Calculated properties

Compound & Space group & Method & Remark & Magnetic moment per atom [μ_B/atom] & expt. \\
\hline
Cr3Si-type Nb3Al & - & DFT-PBEsol & - & 0.00 & - \\
L12 FeNi3 & Pm-3m & RPBE & - & 1.22 & saturation moment per atom 1.2 μB (Cu3Au type, 0 K, ordered state) \\
hexagonal HoMnO3 & P63cm & MS2 & in its own antiferromagnetic order; 4f moments left out & 0.00 & - \\
CaTi2O4-type MgCr2O4 & - & DFT (LDA) & in its own antiferromagnetic order & 0.00 & - \\
spinel NiCr2O4 & Fd-3m & HSE06+D3 & D3 may have made this false; in its own antiferromagnetic order & 0.00 & saturation moment per atom 0.0471 μB (spinel, 4 K) \\
Mn3O4 & I41/amd & revPBE & in its own antiferromagnetic order & 0.00 & saturation moment per atom 0.264 μB (body-centred tetragonal, 0 K) \\
VAu2 & Cmcm & HSE06+D3 & in its own antiferromagnetic order & 0.00 & - \\
γ′-Ni3Al & Pm-3m & HSE06+D3 & - & 0.31 & saturation moment per atom 0.0563 μB (magnetization measurement) \\